PBEsol, with faces that a learned potential relaxed and DFT didn't predicts that Ti₄MoB₂HTe in I4/mcm, #140 (face: (0 0 1)) has a formation energy of a 5 nm nanoparticle from MLIP-relaxed slabs (no DFT relaxation) of -0.519 eV/atom. r2SCAN, with faces that a learned potential relaxed and DFT didn't gives ScTi₃Sn₇SbO₁₆ in C2/m, #12 a formation energy of a 5 nm nanoparticle from MLIP-relaxed slabs (no DFT relaxation) of -2.146 eV/atom. r2SCAN+rVV10, with faces that a learned potential relaxed and DFT didn't predicts that Zn₃Al₂Sn₃As₈ in I4̄3m, #217 has a formation energy of a 5 nm nanoparticle from MLIP-relaxed slabs (no DFT relaxation) of -0.133 eV/atom. r2SCAN+rVV10, with faces that a learned potential relaxed and DFT didn't gives ZnGa₂GeAs₄ in P4̄2c, #112 a formation energy of a 5 nm nanoparticle from MLIP-relaxed slabs (no DFT relaxation) of -0.155 eV/atom. r2SCAN+rVV10, with faces that a learned potential relaxed and DFT didn't predicts that Al₂SnS₄ in P4₃2₁2, #96 has a formation energy of a 5 nm nanoparticle from MLIP-relaxed slabs (no DFT relaxation) of -0.928 eV/atom. r2SCAN, with faces that a learned potential relaxed and DFT didn't gives Sc4AlN2Cl in P63/mmc (face: (0 0 1)) a formation energy of a 5 nm nanoparticle from MLIP-relaxed slabs (no DFT relaxation) of -1.415 eV/atom. r2SCAN+U, with faces that a learned potential relaxed and DFT didn't predicts that KAgMo₃O₁₀ in Pnma, #62 has a formation energy of a 5 nm nanoparticle from MLIP-relaxed slabs (no DFT relaxation) of -1.765 eV/atom. r2SCAN+rVV10, with faces that a learned potential relaxed and DFT didn't predicts that InSe in I4/mcm, #140 has a formation energy of a 5 nm nanoparticle from MLIP-relaxed slabs (no DFT relaxation) of -0.471 eV/atom. r2SCAN+rVV10, with faces that a learned potential relaxed and DFT didn't predicts that Bi2ZnO4 in P21/c has a formation energy of a 5 nm nanoparticle from MLIP-relaxed slabs (no DFT relaxation) of -1.327 eV/atom. BEEF-vdW, with faces that a learned potential relaxed and DFT didn't gives orthorhombic GdScO₃ a formation energy of a 5 nm nanoparticle from MLIP-relaxed slabs (no DFT relaxation) of -3.382 eV/atom. r2SCAN+U, with faces that a learned potential relaxed and DFT didn't predicts that Pb₄Fe₃O₈Cl in P4/mbm, #127 has a formation energy of a 5 nm nanoparticle from MLIP-relaxed slabs (no DFT relaxation) of -1.426 eV/atom. r2SCAN, with faces that a learned potential relaxed and DFT didn't predicts that Cu₂CdGaO₄ in I4̄2m, #121 (face: (0 0 1)) has a formation energy of a 5 nm nanoparticle from MLIP-relaxed slabs (no DFT relaxation) of -1.075 eV/atom. r2SCAN+rVV10, with faces that a learned potential relaxed and DFT didn't gives La5Ga12 in R-3m (face: (0 0 1)) a formation energy of a 5 nm nanoparticle from MLIP-relaxed slabs (no DFT relaxation) of -0.489 eV/atom. r2SCAN, with faces that a learned potential relaxed and DFT didn't gives LaSi in Cmcm, #63 a formation energy of a 5 nm nanoparticle from MLIP-relaxed slabs (no DFT relaxation) of -0.571 eV/atom. r2SCAN, with faces that a learned potential relaxed and DFT didn't gives GeO₂ in P2/m, #10 a formation energy of a 5 nm nanoparticle from MLIP-relaxed slabs (no DFT relaxation) of -1.676 eV/atom. r2SCAN+rVV10, with faces that a learned potential relaxed and DFT didn't gives type-I clathrate Ge₁₅P₈Te₄ (face: (1 0 0)) a formation energy of a 5 nm nanoparticle from MLIP-relaxed slabs (no DFT relaxation) of 0.104 eV/atom. r2SCAN, with faces that a learned potential relaxed and DFT didn't predicts that Ti₆C₅Sb in R3m, #160 has a formation energy of a 5 nm nanoparticle from MLIP-relaxed slabs (no DFT relaxation) of -0.726 eV/atom. r2SCAN, with faces that a learned potential relaxed and DFT didn't gives Ba₃Tb₂O₆ in P4₂/mnm, #136 a formation energy of a 5 nm nanoparticle from MLIP-relaxed slabs (no DFT relaxation) of -3.102 eV/atom. r2SCAN+rVV10, with faces that a learned potential relaxed and DFT didn't gives Ru₃Ga₂As₅ in I4̄3m, #217 a formation energy of a 5 nm nanoparticle from MLIP-relaxed slabs (no DFT relaxation) of -0.153 eV/atom. r2SCAN, with faces that a learned potential relaxed and DFT didn't gives Nb₂Mo₄GaSb in Pmmm, #47 a formation energy of a 5 nm nanoparticle from MLIP-relaxed slabs (no DFT relaxation) of 0.169 eV/atom. r2SCAN, with faces that a learned potential relaxed and DFT didn't gives Ca₂NdCd₂ in P4/mbm, #127 (face: (0 0 1)) a formation energy of a 5 nm nanoparticle from MLIP-relaxed slabs (no DFT relaxation) of -0.043 eV/atom. r2SCAN, with faces that a learned potential relaxed and DFT didn't gives RbSrGa(PO4)2 in C222 a formation energy of a 5 nm nanoparticle from MLIP-relaxed slabs (no DFT relaxation) of -2.488 eV/atom. r2SCAN+rVV10, with faces that a learned potential relaxed and DFT didn't predicts that 4H-GaAs has a formation energy of a 5 nm nanoparticle from MLIP-relaxed slabs (no DFT relaxation) of -0.271 eV/atom. r2SCAN+rVV10, with faces that a learned potential relaxed and DFT didn't gives Sr2MgN2 in I4/m a formation energy of a 5 nm nanoparticle from MLIP-relaxed slabs (no DFT relaxation) of -0.617 eV/atom. r2SCAN+rVV10, with faces that a learned potential relaxed and DFT didn't predicts that Mg₃Si₂Te₆ in P3̄1c, #163 has a formation energy of a 5 nm nanoparticle from MLIP-relaxed slabs (no DFT relaxation) of -0.513 eV/atom. r2SCAN+rVV10, with faces that a learned potential relaxed and DFT didn't gives NaZn₃GaS₅ in P2₁2₁2₁, #19 a formation energy of a 5 nm nanoparticle from MLIP-relaxed slabs (no DFT relaxation) of -0.899 eV/atom. r2SCAN, with faces that a learned potential relaxed and DFT didn't predicts that BaPd₅Si in P4/mmm, #123 has a formation energy of a 5 nm nanoparticle from MLIP-relaxed slabs (no DFT relaxation) of -0.311 eV/atom. r2SCAN+rVV10, with faces that a learned potential relaxed and DFT didn't gives HgZnSi2As4 in I-42m (face: (0 0 1)) a formation energy of a 5 nm nanoparticle from MLIP-relaxed slabs (no DFT relaxation) of 0.046 eV/atom. r2SCAN+U, with faces that a learned potential relaxed and DFT didn't gives elpasolite K₂NaCrF₆ a formation energy of a 5 nm nanoparticle from MLIP-relaxed slabs (no DFT relaxation) of -3.089 eV/atom. r2SCAN, with faces that a learned potential relaxed and DFT didn't gives CsNb3O7 in Pnma a formation energy of a 5 nm nanoparticle from MLIP-relaxed slabs (no DFT relaxation) of -2.624 eV/atom. r2SCAN+U+rVV10, with faces that a learned potential relaxed and DFT didn't predicts that Li₂Ni₅O₆ in P3̄m1, #164 has a formation energy of a 5 nm nanoparticle from MLIP-relaxed slabs (no DFT relaxation) of -1.317 eV/atom. r2SCAN+U, with faces that a learned potential relaxed and DFT didn't predicts that LiCuO2 in P-1 has a formation energy of a 5 nm nanoparticle from MLIP-relaxed slabs (no DFT relaxation) of -1.164 eV/atom.